V5W3Sn (space group Imm2) / PET-OMAD-S (machine-learned potential) / bulk elastic modulus 197 GPa
MnPtTe4 (space group P2/m, no. 10) / PET-OMat-S (machine-learned potential) / mean atomic volume 26.1 Å³ per atom
HfSbTe4 (space group C2/m), sheet, 1 layer / vdW-DF3-opt2 / calculated energy gap 0.00 eV
ScBiS2(0 1 0) (space group C2/c, no. 15), 5.5 Å film / r²SCAN+SOC / electron affinity 4.15 eV
AuBi2Te(11-20) (space group R-3m, no. 166), 8.3 Å film / r²SCAN / avg. NN distance r_NN 2.896 Å / film thickness (nucleus to nucleus) 6.598 Å / separation of the closest pair of atoms 2.821 Å
FeNi14Si (space group P4/mmm, no. 123) / PBEsol+DMFT / maximum PM-phase persistent d-shell moment 2.582 Bohr magnetons / maximum instantaneous local moment of a d shell 2.810 Bohr magnetons
LaHf2Ir2(1 0 0) (space group I4/mmm, no. 139), 8.9 Å film / HSE06 / E_vac − E_F 3.52 eV
GaAl2C (space group P63/mmc, no. 194) / r²SCAN-L (remark: doubtful) / DOS within ~0.4 eV of E_F 0.225 states/eV per atom
HfPd3, (0001) slab, about 12 Å thick / HSE06 / DOS within ~0.2 eV of E_F 0.167 states/eV per atom
Ca8Pt5Au (space group I-4) / r²SCAN / DOS within ~0.4 eV of E_F 0.383 states/eV per atom
CdHg6Te7 (space group Cm, no. 8), Se_Te defect (site 6 of 7), 1 in 21 / r²SCAN / calculated HOMO-LUMO energy gap ΔE_HL 0.000 eV
SbInO3 (space group R3c) / HSE06 (remark: doubtful) / enthalpy of formation -1.43 eV/atom
Sc3Zn9Al2 (space group C2/m), neutral Al vacancy, 28-atom cell, from the pure elements / HSE06 (remark: doubtful: it includes the strain energy of another functional's geometry) / energy of formation 1.41 eV
wolframite-type magnesium molybdate(0 1 0), 11.4 Å film / WC (remark: doubtful: it includes the strain energy of another functional's geometry) / specific surface energy 0.63 J m-2
NiSnSb2(11-20) (space group P3m1, no. 156), 6.1 Å film / PBEsol / specific surface energy 0.33 J m-2
TaMo3 (space group P4/mmm, no. 123), substitutional vanadium on the molybdenum site (site 1 of 4), 1 in 24 / r²SCAN / substitutional energy 0.31 eV
TaNbMoMn (space group P4mm) / PET-OMat-S (machine-learned potential) / bulk elastic modulus 217 GPa
KScSe2 (space group P-3m1), (11-20) surface, 13.7 Å film / r²SCAN / specific surface energy 0.54 J m-2
Zr2NbMo3N6 (space group P312, no. 149), Hf_Zr defect (site 1 of 2), 1 in 6 / r²SCAN (remark: doubtful: two programs disagree under PBEsol) / substitutional energy -0.17 eV
CaLaS2 (space group P4/mmm, no. 123) / PBEsol / bulk elastic modulus 76 GPa
Ir2Rh3 (space group P-1) / LDA / DOS within ~0.4 eV of E_F 1.171 states/eV per atom
Sc4P3Te (space group P63/mmc, no. 194), Ta_Sc defect (3-fold site), 3.12% Ta / r²SCAN / unit-cell edge length a 3.836 Å / unit cell dimension c 25.30 Å / doped-site bond distance d_avg, averaged over the 3 nearest neighbours 2.481 Å / relative change in mean atomic volume -0.572 %
CrWCN (space group P3m1, no. 156) / OFR2 (remark: doubtful: it includes the strain energy of another functional's geometry) / enthalpy of formation -0.37 eV/atom
Mg6Ag5Sn (space group Immm, no. 71) / r²SCAN / DOS within ~0.4 eV of E_F 0.251 states/eV per atom